First-principles data

When the point defect Se(S) (3-fold site) in LaCr6S8 (R-3) (1 in every 16 substituted) is calculated with vdW-DF-cx, the electronic DOS in a window of about ±0.4 eV centered on the Fermi energy is 0.437 states/eV per atom.